With harmonic transition-state theory on rev-vdW-DF2, we obtain for the reaction MoH2Cp2* → MoHCp2* + H* on Mo(110) (remark: this method missed its lab check on barriers; it probably has a faster way to split) a base-10 logarithm of the reactive sticking coefficient at 300 °C of 0.0.
Calculations on RhCl(CO)2* → RhCl(CO)* + CO* on Rh(211) precovered with 3.7 Si atoms/nm² (1.07 nm² cell) with harmonic transition-state theory on r²SCAN+rVV10//rev-vdW-DF2 (remark: the same calculation in rev-vdW-DF2 missed its lab check on clean surfaces' barriers; the slab's lower magnetic state isn't used; may be too fast, as any rise to the separated fragments isn't counted) yield a base-10 logarithm of the reactive sticking coefficient at 300 °C of 0.0.
Calculations on CH3OH* dissociation to CH3O* + H* on C2H5/Ru(10-15) with 5.9 C2H5 species/nm² (1.35 nm² cell) with harmonic transition-state theory on optB88-vdW//rev-vdW-DF2 (remark: the same calculation in rev-vdW-DF2 missed its lab check on clean surfaces' barriers; the layer has a lower arrangement that the search missed; the search may have missed a lower arrangement of the layer; any barrier to entering the layer is left out) yield a log10 γ (reaction probability per gas-phase collision with the surface, no blocking by the layer, 300 °C) of -3.6.
Calculations on the reaction N2H4* → 2 NH2* on Ir(111) precovered with 2.5 Me-amd per nm² (1.61 nm² cell, Me-amd: N,N'-dimethylacetamidinate) with harmonic transition-state theory on optB88-vdW//rev-vdW-DF2 (remark: the same calculation in rev-vdW-DF2 missed its lab check on clean surfaces' barriers; any barrier to entering the layer is left out) yield a log10 γ (reaction probability per gas-phase collision with the surface, no blocking by the layer, 300 °C) of 0.0.